Calculations on Co₃MnSi₄ (R3) with DFT-r2SCAN yield a cell volume per atom of 11 Å^3/atom.